Simulation summary

r²SCAN run on Pb2Ru(CN)6 (P-3) finished: electronic permittivity = 3.95
r²SCAN run on NaDyTi2O6 (P21/m) finished: electronic permittivity = 5.53, lowest optical vibration at Γ = 72 cm⁻¹, highest vibration at Γ, with the longitudinal shift = 867 cm⁻¹, mean frequency of the polar vibrations = 125 cm⁻¹
r²SCAN run on KIO3 (Cm) finished: electronic permittivity = 3.27, lowest optical vibration at Γ = 21 cm⁻¹, highest vibration at Γ, with the longitudinal shift = 818 cm⁻¹, mean frequency of the polar vibrations = 45 cm⁻¹
r²SCAN run on Rb2UTiO6 (R3m) finished: electronic permittivity = 5.73, lowest optical vibration at Γ = 103 cm⁻¹, highest vibration at Γ, with the longitudinal shift = 781 cm⁻¹, lowest polar vibration = 103 cm⁻¹, static birefringence = 4.25
r²SCAN run on Rb2HgF4 (Fd-3m) finished: electronic permittivity = 2.16, lowest optical vibration at Γ = 27 cm⁻¹, highest vibration at Γ, with the longitudinal shift = 415 cm⁻¹
r²SCAN run on Bi2HfWO8 (C2) finished: electronic permittivity = 3.53, lowest optical vibration at Γ = -40 cm⁻¹, highest vibration at Γ, with the longitudinal shift = 977 cm⁻¹